Computed values

clean GaAs(001)-c(4×4)α, reaction GaCl3(g) → GaCl2* + Cl* (dissociative adsorption; GaCl2 goes to the As atom and Cl to the Ga atom) at the two atoms of one dimer (bare Ga and bare As), the dimer is the middle one of its block, 1.28 nm² cell by transition-state theory on rev-vdW-DF2//r2SCAN+rVV10 (remark: r2SCAN+rVV10 missed its lab check on barriers) => log10 of the rate constant of crossing the barrier in s⁻¹ (from the adsorbed state, 400 °C) 9.8, log10 of the rate constant of crossing the barrier in s⁻¹ (from the adsorbed state, 550 °C) 10.3, log10 of the rate constant of crossing the barrier in s⁻¹ (from the adsorbed state, 700 °C) 10.7
single CuInP2S6-type layer of AgAlP2Se6, relaxed from a polar start, dipole pointing up by LDA (remark: not checked against measurements; it has no polar well) => lattice constant 6.242 Å, thickness between its outer atomic planes 3.37 Å, electrostatic potential step (vacuum above minus below) 0.000 V
WC (P-6m2), substitutional Fe impurity at the W site by r²SCAN (remark: not checked against measurements) => solution energy (against bulk Fe and bulk W) 2.53 eV
amorphous gallium-zinc oxide (2:1 Ga:Zn), Ga atom (bonded to 4 O and 1 H; to 4 O without the defect; 1.87 Å from the defect) at interstitial H (charge -1; as H on metal; nearest metals Zn at 1.6 Å, Ga at 1.9 Å, Ga at 2.9 Å, Ga at 2.9 Å and Ga at 3.0 Å) by HSE06 on r2SCAN geometries (remark: such values missed their lab check; a learned potential made the glass; usually not the lowest form at this charge) => quadrupole coupling C_Q of ⁷¹Ga 13.3 MHz
gas-phase reaction Al(CH3CH(CH3)O)(CH3)2 + SiCl(OSiH3)3 → Al(CH3CH(CH3)O)(CH3)Cl + Si(CH3)(OSiH3)3, second reactant: a molecular model of a chloride; surface modeled: silica by PBE0-D3(BJ)//ωB97X-D3(BJ) (remark: not checked against measurements; the pair has a much lower bound form, so the molecule may stay on the site instead) => reaction enthalpy at 298 K -76.6 kJ/mol
amorphous Ga-Zn oxide (Ga:Zn = 1:5), O atom (bonded to 4 Zn; 3.99 Å from the defect) at an O vacancy holding one H (charge -1; as H on metal; the missing O was bonded to 5 Zn; nearest metals Zn at 2.0 Å, Zn at 2.0 Å, Zn at 2.2 Å, Zn at 2.4 Å and Zn at 2.5 Å) by LAK on r2SCAN geometries (remark: such values missed their lab check; a learned potential made the glass; it may ionize in a larger cell; metals trap two of the electrons, and in HSE06 such forms are almost never as stable as charge +1) => quadrupole coupling C_Q of ¹⁷O 2.10 MHz
SiO2 (amorphous, surface OH: 4.1 nm⁻²), band of the Si-O stretch of OH bonded to Si (the 2nd highest in wavenumber of 3 such; 2 modes per cell) at the reacting site before the step O-H* + O-SiMe2(NMe2)* → (O)2SiMe2* + HNMe2 (earlier: SiMe2(NMe2)2 binds at O-H and loses NMe2 as HNMe2), 1.5 nm² cell by PBEsol (remark: not checked against measurements; one small patch, and a learned potential made the glass) => infrared intensity (per cell, field normal to the surface) 120 km/mol
H interstitial near the interfaces of a ZrO2/SiO2/Si(001) gate stack, 1.6 Å into the amorphous ZrO2 from interface 3, the second interface of SiO2 with ZrO2, bonded to 1 O at charge +1, bonded to 2 Zr at charge -1, Fermi level at the VBM of Si, against H2 molecules by HISS (remark: one site in one model; not checked against measurements) => formation energy (charge +1) -0.17 eV
non-crystalline In–Ga–Zn oxide with [In]:[Ga]:[Zn] = 1:4:1, O atom (bonded to 1 Ga and 3 Zn; to 1 Ga and 2 Zn without the defect; 3.71 Å from the defect) at interstitial H (charge +1; as a hydroxyl; nearest metals Ga at 2.4 Å, Ga at 2.4 Å, Zn at 2.4 Å, Ga at 2.8 Å and Zn at 3.1 Å) by LAK on r2SCAN geometries (remark: such values missed their lab check; a learned potential made the glass) => quadrupole coupling C_Q of ¹⁷O -2.18 MHz
reaction Rh(acac)(cod)* → Rh(cod)* + acac* on Rh(111) precovered with 23.5 B per nm², 1.57 nm² cell, acac: acetylacetonate, cod: 1,5-cyclooctadiene by rev-vdW-DF2 (remark: the layer has a lower arrangement that the search missed; the barrier may be far too high, as the path may not begin at the reactant's lowest pose; the saddle has no imaginary mode on a rigid slab; the surface itself rearranges; the search may have missed a lower arrangement of the layer; DFT didn't follow the whole path; the saddle is mainly another motion than the bond's breaking) => Rh-O distance in the transition state (breaking bond) 2.26 Å, net Bader charge on the adsorbate in the transition state -0.74 e, zero-point correction to the forward barrier -0.03 eV
splitting of chemisorbed CNH2 into adsorbed CNH and a hydrogen adatom on Al-terminated NiAl(100) by rev-vdW-DF2 => N-H distance in the transition state (breaking bond) 1.50 Å, magnitude of the transition state's imaginary frequency (rigid slab) 1249 cm-1, net Bader charge on the adsorbate in the transition state -2.39 e, zero-point correction to the forward barrier -0.19 eV
HfO2 (Pca21), C on O's site, on the O site with 4 Hf neighbours at a mean 2.18 Å, net spin 1 μB at charge +5 and 0 μB at charge +4 by HSE06 (remark: it has rearranged away from the named sites; one charge is never the lowest (negative U); an unsure charge correction; a lower structure may be missing; such barriers missed their lab check, and real ones can be far lower) => classical capture barrier from the configuration-coordinate curves (electron capture at charge +5) 1.79 eV, Marcus capture barrier (electron capture at charge +5) 1.26 eV, classical capture barrier from the configuration-coordinate curves (hole capture at charge +4) 0.00 eV, Marcus capture barrier (hole capture at charge +4) 0.00 eV
wurtzite AlN co-doped with Ga (8.33% of cation sites) and Gd (8.33% of cation sites), stress-free, one quasi-random Al40Ga4Gd4N48 cell, uniform polarization reversal through the layered hexagonal structure by LDA (remark: the same calculation in r2SCAN+rVV10 missed its lab check; real films switch at far lower fields) => intrinsic coercive field from the path's steepest slope (forward) 28.3 MV/cm, intrinsic coercive field from the path's steepest slope (backward) 28.5 MV/cm
O vacancy near the amorphous Al2O3/β-Ga2O3(-201) interface, 5.0 Å into the amorphous Al2O3 from interface 1, at a site bonded to 3 Al by HSE06 (remark: one site in one model) => net spin moment (charge state 0) 0.00 μB, shortest distance across the vacancy, Al-Al (charge state 0) 2.52 Å
bare (10-10)-oriented β-Si3N4 surface, C atom (bonded to 3 H and N; one of 8 alike) of intact adsorbed Hf(NMe2)4, coverage 0.76 per nm² by HSE06 ΔSCF on r2SCAN+rVV10 geometries (remark: not checked against measurements; at best metastable, as a reacted form is lower; a bond of the surface opens) => core-level C 1s binding-energy shift (relative to C bonded to 3 H and N in gaseous Hf(NMe2)4, a mean over 8 such atoms) 1.70 eV
reaction Si2H6* → 2 SiH3* on Ni/Si-terminated NiSi(111) precovered with 6.9 Cl per nm², 1.16 nm² cell by harmonic transition-state theory on r2SCAN+rVV10//rev-vdW-DF2 (remark: the same calculation in rev-vdW-DF2 missed its lab check on clean surfaces' barriers; the surface itself rearranges; the layer rearranges into a higher form than its reference, and a lower one may exist; only an estimate, as no saddle converged) => log10 of the forward rate constant in s⁻¹ (200 °C) 1.1, log10 of the forward rate constant in s⁻¹ (300 °C) 2.9, log10 of the forward rate constant in s⁻¹ (400 °C) 4.2, log10 of the backward rate constant in s⁻¹ (300 °C, per site at unit coverages) -3.0, log10 of the reaction probability per collision from the gas (300 °C, if the layer doesn't block it) -9.4
an extra Sn atom in amorphous Ni60Nb40, relaxed from the largest voids, mean over sites by r²SCAN (remark: this method missed its lab check; a learned potential made the glass; other atoms move most in some hops; single hops understate the barrier to diffusion) => barrier of the easiest single hop 1.49 eV
SiC (F-43m), interstitial O at the core of the 90° Shockley partial dislocation with C core atoms, Burgers vector 1/6⟨112⟩, line along ⟨110⟩, glide plane (111), core structure: glide set, with the double-period reconstruction, one defect per 12.3 Å of line by r²SCAN (remark: this method missed its lab check in Si; the core shifts or is rebuilt, so it depends on the defects' spacing) => binding energy to the dislocation (positive if they attract, Fermi level at mid-gap, charge +2 at the core and 0 in the bulk) 4.48 eV
amorphous In-Ga oxide (In:Ga = 2:1), O atom (bonded to 3 In and 1 Ga; 2.60 Å from the defect) at an O vacancy holding two H (charge +2; as one H on metal and a hydroxyl; the missing O was bonded to 2 In and 2 Ga; nearest metals Ga at 1.9 Å, In at 2.2 Å, In at 2.3 Å, Ga at 3.3 Å and Ga at 3.5 Å) by HSE06 on r2SCAN geometries (remark: such values missed their lab check; a learned potential made the glass) => quadrupole coupling C_Q of ¹⁷O -2.84 MHz
gas-phase dissociative electron attachment e⁻ + Ge(OH)(iPr-amd) → Ge(iPr-amd)⁻ (rearranged) + OH, iPr-amd: N,N'-diisopropylacetamidinato by PBE0-D3(BJ)//ωB97X-D3(BJ) (remark: not checked against measurements) => thermochemical threshold energy at 0 K 3.80 eV
polar orthorhombic (Pca21) Hf0.5Zr0.5O2 with Sr on 3.12% of the cation sites, compensating vacancies on 1.56% of the O sites and uncompensated vacancies on 1.56% of the O sites, stress-free, one quasi-random Zr16Hf15SrO62 cell, single domain, axis 1 the long one and 3 along the polarization as counted from fluorite by LDA (remark: not checked against measurements) => elastic constant C11 387 GPa, elastic constant C22 391 GPa, elastic constant C33 383 GPa, elastic constant C23 139 GPa, elastic constant C13 134 GPa, elastic constant C12 161 GPa
silicon-doped, cation-deficient AlN, hexagonal BN-like polymorph with planarity enforced, 6.25% dopant and 2.08% compensating vacancies on cation sites, clamped to the wurtzite phase's (0001) plane at 0% biaxial strain, one quasi-random Al44Si3N48 cell by LDA (remark: not checked against measurements) => energy relative to the wurtzite film 376.9 meV per formula unit
reaction Cu(CF3C(O)CC(CF3)O)(hfac)* → Cu(hfac)* + CF3C(O)CC(CF3)O* on Al/Cu-terminated θ-CuAl2(101), hfac: hexafluoroacetylacetonate by optB88-vdW//rev-vdW-DF2 (remark: this method puts whole depositions too far uphill; the surface itself rearranges) => reaction energy (each species adsorbed separately) -1.64 eV
a single Ti adatom on W(110) under 3% of biaxial tension by PBEsol (remark: the same calculation in r2SCAN+rVV10 missed its lab check on metal adatoms) => adsorption energy from the free atom (negative if bound) -6.007 eV
cubic Y2O3 (Ia-3), Ca on Y's site, charge 0, spin 1/2, on the Y site with 6 O at a mean 2.28 Å, about C1 symmetry, nucleus: O with 4 Y at 2.22 to 2.37 Å, 2.99 Å from the atom with the most spin by HSE06 (remark: a lower, rearranged state exists) => isotropic ¹⁷O hyperfine coupling a -6.22 MHz, axial ¹⁷O hyperfine coupling b (A∥ = a + 2b) -6.52 MHz, quadrupole coupling eQVzz/h of ¹⁷O 0.96 MHz, field-gradient asymmetry η 0.40, net spin on the atom (in its Voronoi cell) 0.036 electrons, net s spin on the atom (in its PAW sphere) 0.001 electrons
a free-standing (-111) film of 6 cation layers cut from monoclinic (P21/c) Hf0.5Zr0.5O2, Hf and Zr in alternate planes, bare, doped with 2 Nd for Hf and 1 O vacancy per 44 Å² cell, dopants in the outermost cation layer by r2SCAN+rVV10 (remark: not checked against measurements) => solution energy (taking up hexagonal Nd2O3 and giving off monoclinic HfO2) -0.469 eV per Nd, change on doping in the vacuum-level step (face near the dopants minus far face) -1.36 eV
non-crystalline In–Ga–Zn oxide with [In]:[Ga]:[Zn] = 3:2:1, O atom (bonded to 1 In, 2 Ga and 1 Zn; 3.40 Å from the defect) at interstitial H (charge +1; as a hydroxyl; nearest metals Zn at 2.4 Å, In at 2.6 Å, Zn at 2.8 Å, Ga at 3.2 Å and Ga at 3.4 Å) by r²SCAN (remark: such values missed their lab check; a learned potential made the glass) => quadrupole coupling C_Q of ¹⁷O 2.42 MHz, field-gradient asymmetry η 0.30
antipolar orthorhombic (Pbca) ZrO2 with Al on 6.25% of the cation sites and compensating vacancies on 1.56% of the O sites, with the dopants filling adjacent cation planes in turn, normal to the polar phase's c axis, stress-free, Zr30Al2O63 cell by r²SCAN (remark: not checked against measurements) => energy relative to the polar Pca21 phase 8.1 meV per formula unit
Ni(111) (one adatom), reaction Ni* + 2 HCl(g) + 2 N2H4(g) → NiCl2(N2H4)2(g) + H2(g) at the added Ni atom (originally bonded to 3 Ni), 1.30 nm² cell by RPBE//r2SCAN+rVV10 (remark: not checked against measurements; another spin state is close in energy) => overall reaction energy per atom removed -2.14 eV
hydroxylated m-ZrO2(-111) slab with 4.5 bridge-bonded OH per nm² of surface, C atom (in CH3AlCl; bonded to 3 H and Al) of the adsorbed product of the step O-H* + AlMe2Cl → O-AlMeCl* + CH4, coverage 0.75 per nm² by r2SCAN ΔSCF on r2SCAN+rVV10 geometries (remark: its lab check passed, but had no case like this; the product may have lower forms) => core-level C 1s binding energy (from the vacuum level of the adsorbate-free surface, calibrated to one measured line) 288.20 eV
amorphous Ru24Ta36N40, melt-quenched, atoms at rest by PBEsol + Kubo-Greenwood (remark: the same calculation in r2SCAN missed its lab check on glasses; the true value may be far higher, owing to localization; not fully relaxed; a learned potential made the glass) => residual resistivity 332 μΩ cm
hexagonal La2O3 (P-3m1), substitutional Co impurity at the La site, charge +1, spin 5/2, about C3v symmetry, nucleus: La with 7 O at 2.34 to 2.82 Å, 5.34 Å from the atom with the most spin by r2SCAN on HSE06 geometries (remark: hardly checked against measurements for such a metal; the isotropic part lacks core polarization) => isotropic ¹³⁹La hyperfine coupling a -0.44 MHz, axial ¹³⁹La hyperfine coupling b (A∥ = a + 2b) 0.14 MHz